Calculated properties

Task: estimate the r²SCAN+D3(BJ)-ATM result for 2H-CuAlO2 in P63/mmc (-3.6% biaxial strain in the (11-20) plane).
Answer: E_strained − E_unstrained 44.34 meV per atom and direction-averaged in-plane stress σ_ip (positive for tension) -21.18 GPa

Q: What does DFT-PBEsol give for In2AlNSb2 in P3m1?
A: The calculated band gap E_g is 0.00 eV.